GeNi14Rh (space group Amm2) by r2SCAN => mean Bader basin volume (Ni) 10.7 Å³, mean Bader basin volume (Rh) 14.1 Å³, mean Bader basin volume (Ge) 12.0 Å³
NH4NaNi3(P2O7)2·2H2O (space group C2/c) by r2SCAN+U => mean Bader basin volume (Na) 8.9 Å³, mean Bader basin volume (Ni) 8.9 Å³, mean Bader basin volume (P) 2.8 Å³, mean Bader basin volume (O) 15.3 Å³, mean Bader basin volume (N) 17.5 Å³, mean Bader basin volume (H) 2.3 Å³
Ba2CaSb4Sn2 (space group C2/m) by r2SCAN+rVV10 => mean Bader basin volume (Ba) 30.1 Å³, mean Bader basin volume (Ca) 15.8 Å³, mean Bader basin volume (Sn) 28.3 Å³, mean Bader basin volume (Sb) 42.9 Å³
Ca4GaSb (space group Pnma) by r2SCAN => mean Bader basin volume (Ca) 17.2 Å³, mean Bader basin volume (Ga) 57.8 Å³, mean Bader basin volume (Sb) 56.8 Å³
CsGaTe2 (space group C2/c) by r2SCAN+rVV10 => mean Bader basin volume (Cs) 40.3 Å³, mean Bader basin volume (Ga) 17.7 Å³, mean Bader basin volume (Te) 48.7 Å³
Al3Ni12Sb (space group P4/mmm) by r2SCAN => mean Bader basin volume (Ni) 12.6 Å³, mean Bader basin volume (Al) 5.1 Å³, mean Bader basin volume (Sb) 15.6 Å³
Ca5YGa6 (space group Immm) by r2SCAN => mean Bader basin volume (Ca) 14.8 Å³, mean Bader basin volume (Y) 17.5 Å³, mean Bader basin volume (Ga) 32.7 Å³
AlCuNi3Y (space group P2/m) by r2SCAN => mean Bader basin volume (Y) 14.6 Å³, mean Bader basin volume (Ni) 15.6 Å³, mean Bader basin volume (Cu) 15.7 Å³, mean Bader basin volume (Al) 7.6 Å³
Ni6SbAs (space group P4/mmm) by r2SCAN => mean Bader basin volume (Ni) 10.9 Å³, mean Bader basin volume (Sb) 16.1 Å³, mean Bader basin volume (As) 14.3 Å³
Ba3Ga4Ge2 (space group C2/m) by r2SCAN => mean Bader basin volume (Ba) 29.3 Å³, mean Bader basin volume (Ga) 26.0 Å³, mean Bader basin volume (Ge) 30.7 Å³
Zr3Ag2Al7 (space group R-3m) by r2SCAN => mean Bader basin volume (Zr) 17.3 Å³, mean Bader basin volume (Ag) 23.7 Å³, mean Bader basin volume (Al) 15.7 Å³
F6HK3Zn2 (space group I4/mmm) by r2SCAN => mean Bader basin volume (K) 18.5 Å³, mean Bader basin volume (Zn) 9.1 Å³, mean Bader basin volume (H) 8.3 Å³, mean Bader basin volume (F) 14.5 Å³
Gd2Te3 (space group Pnma) by r2SCAN+rVV10 => mean Bader basin volume (Gd) 18.8 Å³, mean Bader basin volume (Te) 38.7 Å³
CuMn2NPd (space group P4/mmm) by r2SCAN => mean Bader basin volume (Mn) 10.5 Å³, mean Bader basin volume (Pd) 19.9 Å³, mean Bader basin volume (Cu) 11.0 Å³, mean Bader basin volume (N) 9.3 Å³
CaGe3Sr (space group Cmcm) by r2SCAN => mean Bader basin volume (Sr) 20.3 Å³, mean Bader basin volume (Ca) 15.1 Å³, mean Bader basin volume (Ge) 30.7 Å³
CoCrLa2O6 (space group P2_1/c) by r2SCAN+U => mean Bader basin volume (La) 16.9 Å³, mean Bader basin volume (Co) 7.1 Å³, mean Bader basin volume (Cr) 7.3 Å³, mean Bader basin volume (O) 11.1 Å³
Cr2Ir9Ru (space group P4/mmm) by r2SCAN => mean Bader basin volume (Cr) 8.8 Å³, mean Bader basin volume (Ru) 12.3 Å³, mean Bader basin volume (Ir) 15.2 Å³
BiSn3Ti12 (space group Pmmm) by r2SCAN => mean Bader basin volume (Ti) 14.8 Å³, mean Bader basin volume (Sn) 29.0 Å³, mean Bader basin volume (Bi) 30.2 Å³
C28H38Br2Cu2N2P2PtS2 (space group P-1) by r2SCAN+rVV10 => mean Bader basin volume (N) 22.4 Å³, mean Bader basin volume (H) 6.6 Å³, mean Bader basin volume (Pt) 24.5 Å³, mean Bader basin volume (Cu) 15.5 Å³, mean Bader basin volume (C) 11.5 Å³, mean Bader basin volume (P) 9.5 Å³
Cu2F9KRb3 (space group P-3m1) by r2SCAN => mean Bader basin volume (Rb) 24.1 Å³, mean Bader basin volume (K) 16.6 Å³, mean Bader basin volume (Cu) 7.9 Å³, mean Bader basin volume (F) 14.2 Å³
SnTa2Te4 (space group P2_1/c) by r2SCAN+rVV10 => mean Bader basin volume (Sn) 21.4 Å³, mean Bader basin volume (Ta) 15.6 Å³, mean Bader basin volume (Te) 35.8 Å³
LiLa2OsO6 (space group P21/c) by r2SCAN => mean Bader basin volume (Li) 2.9 Å³, mean Bader basin volume (La) 17.7 Å³, mean Bader basin volume (Os) 10.4 Å³, mean Bader basin volume (O) 12.6 Å³
As3BiGa4 (space group P-43m) by r2SCAN+rVV10 => mean Bader basin volume (Ga) 18.0 Å³, mean Bader basin volume (Bi) 35.8 Å³, mean Bader basin volume (As) 29.6 Å³
Li3Hg2Tl (space group P4/mmm) by r2SCAN => mean Bader basin volume (Li) 3.7 Å³, mean Bader basin volume (Hg) 33.1 Å³, mean Bader basin volume (Tl) 35.1 Å³